Simulation summary

When orthorhombic Mg1 S3 Zn2 in Cmc2₁ is calculated with HSEsol, the formation energy is -1.17 eV/atom.